First-principles data

Crystal  System  Method  Remark  Shortest Mg-Mg distance within the cluster [Å]  Shortest distance to a surface Pt atom [Å]  Net Bader charge on the cluster [e]  Net Hirshfeld spin moment on the cluster [μB]  Adhesion energy against the free cluster frozen in this shape (positive if bound) [eV]
a 3-atom Mg cluster on Pt(111)  lowest flat-lying form  r2SCAN+rVV10  the program warned about an electronic state  3.15  2.51  3.89  0.0  9.37